Simulation summary

Q: What does WC give for ordered Sn0.25Ge0.5Si0.25SeS in P2 (remark: doubtful: it includes the strain energy of another functional's geometry)?
A: The mixing enthalpy with respect to P2 SnGe2SiSe8 and P2 SnGe2SiS8 is 4.189 meV/atom.